CSi3 (P-4m2), +1.5% shear deformation between [100] and [001]; LDA; density of states within about 0.2 eV of the Fermi level: 0.143 states/eV per atom
Ba2ZrSnO6 (Fm-3m), +2.4% shear deformation between [001] and [110]; r²SCAN; static permittivity: 24.4
Cu2AuCl3 (P-3m1); SevenNet-l3i5 (machine-learned potential); volume: 18.7 Å³/atom
ScInGaAlO6 (R3), (0001) biaxial strain, ε = +1.5%; rev-vdW-DF2; calculated band gap: 2.82 eV